Simulation summary

We ran LDA on In3GaS4 in I-42m and found that its lowest ω_opt(Γ) (< 0 if imaginary) is -48.55 cm-1. When Al₄AsP₃ in P4̄3m, #215 is calculated with PBEsol, the lowest ω_opt(Γ) (< 0 if imaginary) is 113.5 cm-1 and the optical anisotropy Δn (n_e − n_o) is 0.000.